DFT results

Crystal	Space group	System	Method	Longest Br–X distance (X = first-shell neighbor) [Å]
SnIBr<sub>2</sub>	C2/m	under biaxial strain of -1% in the (001) plane	HSE06+D3	2.469
MoBr4	C2/m	-0.8% uniaxial strain along [001]	r²SCAN+rVV10	2.653